Simulation summary

When ZrNb3Zn (space group P4mm, tetragonal) is calculated with r2SCAN meta-GGA, the net magnetic moment is 0.00 μB/atom.
We ran rev-vdW-DF2 on WSi2As2P2 (space group R3m, rhombohedral) and found that its net magnetic moment is 0.00 μB/atom.
We ran HSE06+D3 on Bi3InS6 (space group R3m, rhombohedral) and found that its net magnetic moment is 0.00 μB/atom.
We ran r2SCANh on K2Hg2Sb2Te5Se (space group Pmn21, orthorhombic) and found that its net magnetic moment is 0.00 μB/atom.
We ran r2SCAN meta-GGA on K2GaAlSn4 (space group P21, monoclinic) and found that its net magnetic moment is 0.00 μB/atom.
We ran r2SCAN meta-GGA on TaNbN2 (space group P-6m2) and found that its net magnetic moment is 0.00 μB/atom.
When Ho2NiGe6 (space group Amm2, orthorhombic) is calculated with r2SCAN meta-GGA (remark: 4f moments left out), the net magnetic moment is 0.00 μB/atom.
When Sb2O3F3 (space group R32, rhombohedral) is calculated with r2SCAN meta-GGA, the net magnetic moment is 0.00 μB/atom.
We ran r2SCAN meta-GGA on Li4Si2H (space group Cmmm, orthorhombic) and found that its net magnetic moment is 0.00 μB/atom.
We ran r2SCAN+rVV10 on CsPbF3 (space group Amm2, orthorhombic) and found that its net magnetic moment is 0.00 μB/atom.
We ran r2SCAN meta-GGA on PtSn2O6 (space group P42/mnm) and found that its net magnetic moment is 0.00 μB/atom.
We ran r2SCAN meta-GGA on RaThHg2Pb2 (space group P-6m2) and found that its net magnetic moment is 0.00 μB/atom.
We ran r2SCAN meta-GGA on ordered Mg0.75Cd0.25S (space group P-43m, cubic) and found that its net magnetic moment is 0.00 μB/atom.
We ran optB86b-vdW on Tl2Pb2Te3 (space group R-3m, rhombohedral) and found that its net magnetic moment is 0.00 μB/atom.
We ran r2SCAN meta-GGA on MgMn2Se2S (space group P3m1, trigonal) and found that its net magnetic moment is 0.00 μB/atom.
When Mg5HgGa2 (space group I4/mcm) is calculated with r2SCAN meta-GGA, the net magnetic moment is 0.00 μB/atom.